Calculated properties

| Compound | Symmetry | Case | Method | Result | measured |
|---|---|---|---|---|---|
| Ca4Rh7Sb6 | Im-3m | - | r2SCAN | rigidity modulus 64.7 GPa; Young's modulus E 162 GPa; Poisson's ratio ν 0.25; mass density 8.00 g/cc; bulk modulus of elasticity 108 GPa; universal anisotropy index A^U 0.06 | - |
| CaY3Mn4O12 | Pm | - | r²SCAN+U | volume 11.1 Å³ per atom | - |
| BaSc2Ge3O10 | P21/m | - | r2SCAN | rigidity modulus 46.8 GPa; Young's modulus E 120 GPa; Poisson's ratio ν 0.29; mass density 4.73 g/cc; bulk modulus of elasticity 88.3 GPa; universal anisotropy index A^U 0.87 | - |
| Sc2CS | P6_3/mmc | - | HSE06 | calculated VBM–CBM gap 0.39 eV | - |
| NbFeP | Pnma | - | r2SCAN | ρλ figure of merit along the worst transport axis 49.8 ×10⁻¹⁶ Ω m² | - |
| Li3PaHf2Se6 | C2/m | - | r2SCAN | net magnetic moment μ 0.00 μ_B/atom | - |
| Ac3PuO7 | Cmcm | - | r²SCAN+U | energy above the hull (EAH) 0.0 meV/atom; mass density 8.94 g/cc | - |
| ordered Ca3As1.5P0.5 | P2_1/c | - | r²SCAN+rVV10 | hole effective mass at 13° from the normal to the ab plane 0.67 m_e; hole effective mass along b 1.8 m_e; effective mass of holes at 13° to the a-axis 2.6 m_e | - |
| ZnBeSe2 | Pmc2_1 | - | HSE06 | calculated VBM–CBM gap 3.47 eV | - |
| Eu2Co(BO3)2 | C2/m | - | r²SCAN+U | net magnetic moment μ 1.00 μ_B/atom | - |
| YRuAl5 | P4/mmm | - | r2SCAN | 4d orbital population per Y atom (occupied states) 2.6; centre of gravity of the occupied Y 4d states with respect to the Fermi energy -2.43 eV; 4d orbital population per Ru atom (occupied states) 7.7; centre of gravity of the occupied Ru 4d states with respect to the Fermi energy -2.61 eV; 3p orbital population per Al atom (occupied states) 2.0; centre of gravity of the occupied Al 3p states with respect to the Fermi energy -3.21 eV | - |
| Ba2AuGa7 | P-4m2 | - | r2SCAN | mean atoms-in-molecules (AIM) basin volume for Ba 25.9 Å3; mean atoms-in-molecules (AIM) basin volume for Au 26.4 Å3; mean atoms-in-molecules (AIM) basin volume for Ga 20.9 Å3 | - |
| (CNS3Br)(AsF6) | P-1 | - | r²SCAN+rVV10 | conduction-band density-of-states effective mass 9.7 m_e; CB effective density of states at room temperature 7.6e+20 per cm³; E_CB2 − E_CB1 1.42 eV; hole effective mass 9.9 m_e; effective hole mass for density of states calculations 9.1 m_e; NV (300 K) 6.9e+20 per cm³ | - |
| CdUBr6 | C2/m | - | r²SCAN+rVV10 | conduction-band effective mass at 6° from [101] 5.2 m_e; effective electron mass in the b direction 30 m_e; conduction-band effective mass at 7° from [10−1] 31 m_e | - |
| LaAg3(CN)6·3H2O | P63/mcm | - | r²SCAN+rVV10 | C-site Vzz -6.32 ×10²¹ V/m²; carbon electric field gradient (EFG) asymmetry parameter 0.08; O-site Vzz -14.9 ×10²¹ V/m²; oxygen electric field gradient (EFG) asymmetry parameter 0.71; abs(CQ) for O 9.22 MHz; highest nuclear quadrupole resonance frequency of oxygen 2.56 MHz | - |
| Nb | Fddd | - | r2SCAN | mass density 8.41 g/cc | Nb (bc cubic, Im-3m): density = 8.57 g/cm³ (293 K) |
| Sr2Au3ZnIn4 | P-4m2 | - | r2SCAN | ρλ figure of merit along the worst transport axis 19.8 ×10⁻¹⁶ Ω m² | - |
| Fr3VCl6·4H2O | Immm | - | r²SCAN+U | abs(CQ) for O 8.79 MHz; highest nuclear quadrupole resonance frequency of oxygen 2.51 MHz; H-site Vzz 3.14 ×10²¹ V/m²; hydrogen electric field gradient (EFG) asymmetry parameter 0.15; abs(CQ) for H 0.217 MHz; highest nuclear quadrupole resonance frequency of hydrogen 0.171 MHz | - |
| Ca2GeS3 | Immm | - | r2SCAN | hole effective mass along b 0.17 m_e; effective hole mass parallel to a 3.4 m_e; hole effective mass along the c axis 4.2 m_e | - |
| Sr2YBiO6 | C2/m | - | r2SCAN | r2SCAN band gap without spin-orbit coupling 2.68 eV | - |
| V3Fe5B2 | P4/mbm | - | r2SCAN | first-neighbor distance r(Fe–B) 2.04 angstrom; first-neighbor distance r(V–Fe) 2.38 angstrom; first-neighbor distance r(V–B) 2.41 angstrom | - |
| Tl2SrNpSe4 | P2/m | Mössbauer signal from 237Np nuclei | r²SCAN+rVV10 | Np Mössbauer shift δ (w.r.t. NpAl2) 1 mm/s | - |
| C4H8N12O6 | P2_1/c | - | HSE06 | calculated smallest direct gap 3.16 eV; calculated energy gap including spin-orbit interaction 3.16 eV | - |
| Tl2AgMnBr6 | R-3 | - | r²SCAN+U+rVV10 | volume magnetization μ0M 0.16 T; spin polarization of the density of states at the Fermi level 100 % | - |